Simulation summary

| Formula | Symmetry | Case | Method | Result |
|---|---|---|---|---|
| 2H-TaSe2 | P63/mmc | -2.4% uniaxial strain along [1-100] | r2SCAN meta-GGA | DOS near EF (about ±0.2 eV) 0.762 states/eV per atom |
| monoclinic Cu4TlRbCl4I2 | Pm | - | DFT-LDA | me* 0.69 m0 |
| monoclinic InHgAs | C2/m | -1.2% uniaxial strain along [001] | DFT (PBEsol) | volume per atom 23.3 A^3/atom |
| monoclinic AlAgMgSe3 | Cm | -2% uniaxial strain along [010] | DFT (PBEsol) | hole effective mass mh* harmonically averaged over directions 0.830 m0; strain energy per atom 1.601 meV atom⁻¹; uniaxial stress σ (positive in tension) -1.005 GPa |